Simulation summary

ωB97M-V//ωB97X-D3(BJ) predicts that the dissociative attachment of a free electron to SiCl2I2 (gas phase, products SiClI2⁻ and Cl) (remark: not checked against measurements) has a thermodynamic threshold (T = 0 K) of 1.21 eV. ωB97M-V//ωB97X-D3(BJ) gives gas-phase abstraction from TaI5 by atomic hydrogen to form TaI4 and HI (remark: this method missed its lab check on activation energies; strong spin-orbit coupling is left out) a Δ‡H at 298 K (doublet PES, referenced to separated reactants) of 2.9 kJ/mol. r²SCAN+rVV10 gives pseudomorphic Zr on Mg(0001) (remark: this method missed its lab check on wetting) a ΔEf (ML 1) per atom vs. unstrained bulk metal, negative for wetting of 0.79 eV, an energy cost per atom of growing monolayer 2 from strain-free bulk metal of -0.09 eV, an energy cost per atom of growing monolayer 3 from strain-free bulk metal of 0.06 eV, a change in surface energy on adding the first monolayer, relative to the bulk metal of 1.44 J/m^2, a mean adatom binding energy in the first ML, gas-phase atom reference (positive = bound) of 5.17 eV and an energy cost per atom of placing the first monolayer in the second layer, with the substrate's top layer above it of -0.46 eV. a collision-limit estimate on CCSD(T)//PBE0-D3(BJ) predicts that the gas-phase reaction InF3 → InF2 + F (remark: not checked against measurements) has an upper bound on log10(k∞/s⁻¹) at 200 °C of -29.5, an upper bound on log10(k∞/s⁻¹) at 300 °C of -21.4 and an upper bound on log10(k∞/s⁻¹) at 400 °C of -15.6. r²SCAN + T-matrix and Boltzmann transport predicts that the Cl_{As} defect in cubic AlAs (charge state +2, free-carrier scattering neglected, defect concentration 1 × 10²⁰ cm⁻³) (remark: this method missed its lab check on dopants that give free carriers; the defect's scattering is probably a little low; rough, as an atom is too loosely held to be harmonic) has a phonon thermal conductivity at 300 K with mean free paths limited to 20 nm by boundary scattering of 7.07 W/(m·K), a phonon thermal conductivity at 300 K with mean free paths limited to 100 nm by boundary scattering of 14.8 W/(m·K) and a phonon thermal conductivity at 300 K with mean free paths limited to 1000 nm by boundary scattering of 22.1 W/(m·K). scalar-relativistic r²SCAN gives a pair of neutral Si and Ca atoms in vacuum (lowest-energy electronic state found) an energy of the HOMO with the atoms 0.45 Å apart of -7.03 eV, an energy of the HOMO with the atoms 0.5 Å apart of -6.09 eV, an energy of the HOMO with the atoms 0.6 Å apart of -4.21 eV, an energy of the HOMO with the atoms 0.7 Å apart of -3.00 eV, an energy of the HOMO with the atoms 0.8 Å apart of -3.69 eV and an energy of the HOMO with the atoms 0.9 Å apart of -3.07 eV. RPBE//rev-vdW-DF2 predicts that the reaction cyclo[CCCHCHCH]* → CHCHCHCC* on Al-terminated RuAl(100) precovered with 5.6 Cl per nm² (lateral cell area: 1.07 nm²) (remark: the layer rearranges into a higher form than its reference, and a lower one may exist; the search may have missed a lower arrangement of the layer) has a reaction barrier measured from the adsorbed reactant of 1.59 eV. rev-vdW-DF2 predicts that the reaction Cu(acac)2* → Cu(CH3C(O)CHC(CH2)O)(acac)* + H* on Al-terminated θ-CuAl2(001) (acac: acetylacetonate) (remark: this method missed its lab check; a bond is so stretched that an adsorbate may be little more than its pieces; it probably has a faster way to split) has a reaction barrier measured from the adsorbed reactant of 0.91 eV. ωB97M-V//ωB97X-D3(BJ) predicts that gaseous SiF2(OH)2 (name: difluorodihydroxysilane) has a weight of O-centered 2p orbitals in the vertical-ionization hole orbital of 90 %, a weight of F-centered 2p orbitals in the vertical-ionization hole orbital of 9 % and an RMS radius of the orbital vacated by vertical ionization of 1.6 angstrom. RPBE on r²SCAN geometries predicts that vacancy-mediated migration of ruthenium in cubic NbC (space group Fm-3m, no. 225) (Nb-site substitutional–vacancy pair, vacancy also on the Nb site) (remark: not checked against measurements; the ideal crystal is unstable in this method; activation energies built on it missed their lab check) has a barrier to long-range 3D migration of 4.12 eV and an energy of the highest solute–vacancy exchange transition state above the lowest-energy solute–vacancy pair of 2.72 eV. HSE06 predicts that interstitial F in zinc-blende SiGe (space group F-43m) (an ordered alloy, charge 0, spin 1/2, about Cs symmetry, nucleus: Si with 4 Ge at 2.40 to 2.41 Å, 5.99 Å from the atom with the most spin, mean of 6 alike) (remark: this charge is never the stable one; the isotropic part lacks core polarization) has an eigenvalue of A(²⁹Si) closest to zero of -10.2 MHz, a ²⁹Si principal hyperfine coupling constant (intermediate in magnitude) of -10.6 MHz and a largest-magnitude principal value of the ²⁹Si hyperfine tensor of -12.0 MHz. r²SCAN-D4//ωB97X-D3(BJ) predicts that gaseous MoClBr3 (name: tribromochloromolybdenum) (remark: the singlet is spin-contaminated, so the true gap is probably about twice this) has a triplet-to-singlet electronic energy change of 0.40 eV. LAK with a full core hole on r²SCAN geometries predicts that an O atom (neighbours Ga at 1.86 Å (which has 4 O), Zn at 1.99 Å (4 O), In at 2.13 Å (5 O); 1.7 Å from the defect) at an O vacancy (charge +2; the missing O was bonded to 1 In, 1 Ga and 1 Zn; nearest metals Zn at 2.0 Å, In at 2.3 Å, Ga at 2.9 Å, Zn at 3.2 Å and Ga at 3.3 Å) in low-density amorphous structure of InGaZnO4 at 4.75 grams per cubic centimetre (broadening of 1 eV, energy axis shifted so the ZnO peak matches experiment) (remark: such values missed their lab check; a learned potential made the glass) has a leading-edge position of the O K-edge XAS at σ_abs = 0.25 Mb of 531.64 eV, an O K-edge XAS centroid (528–548 eV) of 538.44 eV, an energy of the 1st of 3 peaks in the oxygen K-edge X-ray absorption spectrum of 533.4 eV, an absorption peak position E_peak at the O K edge (peak 2 of 3) of 542.3 eV and a hν at O K-edge XAS peak 3 of 3 of 546.2 eV. r²SCAN+rVV10 gives the MoCl5/α-Al2O3(0001) adsorption system, bare surface (non-dissociative adsorption, θ = 0.73 nm⁻²) (remark: partly dissociated, with a bond stretched by over 18%; at best metastable, as a reacted form is lower in r2SCAN+rVV10; a bond of the surface opens) a net charge of the adsorbed species by Bader partitioning of -0.69 e, a ΔE_vac on adsorption of 0.46 eV and an absolute value of the Hirshfeld magnetic moment on the adsorbate of 1.05 μB. LDA gives antipolar orthorhombic (Pbca) Hf0.5Zr0.5O2 co-doped with 3.12 cat.% Al and 3.12 cat.% Ta (relaxed lattice parameters and positions (zero stress), one Hf15Zr15AlTaO64 SQS, no configurational averaging) (remark: not checked against measurements) a total energy difference with respect to the polar Pca2_1 polymorph of -11.9 meV per formula unit. CCSD(T)//ωB97X-D3(BJ) predicts that the dissociative attachment of a free electron to FeH2 (gas phase, products FeH⁻ and H) (remark: not checked against measurements) has a thermodynamic threshold (T = 0 K) of 2.07 eV. transition-state theory on rev-vdW-DF2 predicts that a single Mo adatom on diamond(111), with one H on each top C atom (remark: the same calculation in r2SCAN+rVV10 missed its lab check on barriers; the adatom is metastable, as it's lower once it enters or rearranges the surface; it has partly or wholly broken a bond of the surface; the prefactor is assumed, and may be tenfold off) has a per-path rate constant for hopping in the lowest-barrier direction at 25 °C of 4.2e-18 s⁻¹, a per-path rate constant for hopping in the lowest-barrier direction at 100 °C of 6.1e-12 s⁻¹, a per-path rate constant for hopping in the lowest-barrier direction at 250 °C of 6.9e-05 s⁻¹ and a per-path rate constant for hopping in the lowest-barrier direction at 400 °C of 0.61 s⁻¹. ωB97M-V/SMD//B3LYP-D4 predicts that the cleavage of the Si–O bond by aqueous HF2⁻ in the Si(OSiH3)F2-OSiH3 cluster model of SiO2 (3 additional explicit H₂O, etchant at 1 mol L⁻¹, associative reaction path) (remark: this method missed its lab check) has a ΔGRC relative to isolated reactants (T = 25 °C) of 22.4 kJ/mol, a free energy of intermediate 1 (adduct) at 25 °C with respect to the separated reactants of 0.6 kJ/mol, a Gibbs energy at 25 °C of the 2nd TS (Si–F bond formation, 3 hydrogen transfers) minus that of the separated reactants of 23.1 kJ/mol, a second-intermediate free energy referenced to the free reactants (adduct, 25 °C) of -6.4 kJ/mol, a G(INT3, adduct) − G(separated reactants) at 25 °C of -7.6 kJ/mol and a G_rel of the 3rd TS (Si-O bond-breaking step, T = 25 °C, zero at isolated reactants) of 2.3 kJ/mol. scalar-relativistic ωB97M-V gives a pair of neutral F and V atoms in vacuum (energies in the center-of-mass system, collision at zero impact parameter, lowest state found) (remark: not checked against measurements) a minimum interatomic separation R_min in a collision at 1000 eV of 0.3833 angstrom and a minimum interatomic separation R_min in a collision at 3000 eV of 0.2367 angstrom. PBEsol ΔSCF on r²SCAN+rVV10 geometries predicts that a C atom (in C2F3O2; bonded to 3 F and C) of reacted CF3COOH (split into C2F3O2 (on Hf) and H (on O)) on OH-terminated amorphous HfO2 (6.7 OH nm⁻²) (surface coverage 0.84 nm⁻²) (remark: not checked against measurements; one small patch, and a learned potential made the glass; other products may be lower) has a ΔEB(C 1s) relative to C coordinated by 3 F and one C in CF3COOH gas of -1.85 eV. B2GP-PLYP-D3(BJ)//ωB97X-D3(BJ) predicts that Br⁻ production by DEA to gas-phase SnCl2Br with SnCl2 as the neutral fragment (remark: not checked against measurements) has a thermodynamic threshold (T = 0 K) of -1.95 eV. harmonic transition-state theory on rev-vdW-DF2 gives the reaction SiH3N(CH3)2* → N(CH3)2* + SiH3* on Si-terminated tetragonal MoSi2(112) precovered with 12.1 O per nm² (lateral cell area: 1.24 nm²) (remark: this method missed its lab check on clean surfaces' barriers; the surface itself rearranges; the layer has a lower arrangement that the search missed; may include a further rebuilding of the surface; may be too fast, as any rise to the separated fragments isn't counted) a log10 of the rate constant of the forward reaction in s⁻¹ at 200 °C of -1.1, a log10 of the rate constant of the forward reaction in s⁻¹ at 300 °C of 1.3 and a log10 of the rate constant of the forward reaction in s⁻¹ at 400 °C of 3.0. HSE06 predicts that the Li_{Ga} defect in 3C-GaP (ground-state configuration in each charge state) (remark: not checked against measurements) has a minimum principal component of the elastic dipole tensor, charge state -1, Fermi level at the valence band maximum (positive for expansion) of -3.1 eV, an elastic dipole tensor, middle principal component, q = -1, EF at VBM, positive if the defect expands the lattice of 2.6 eV and a highest principal component of the elastic dipole tensor, P_max (charge state -1, Fermi level at the valence band maximum, positive for expansion of the host) of 2.6 eV. HSE06 ΔSCF on r²SCAN+rVV10 geometries gives a Si atom (in a molecule with no bond to the surface; bonded to 2 H and 2 N) of intact adsorbed SiH2(NHtBu)2 on OH-terminated amorphous SiO2 (4.1 OH nm⁻²) (surface coverage 0.69 nm⁻²) (remark: not checked against measurements; one small patch, and a learned potential made the glass; the surface is metastable, as it has a lower form) a core-level Si 2p3/2 binding-energy shift (relative to Si bonded to 2 H and 2 N in gaseous SiH2(NHtBu)2) of 0.14 eV.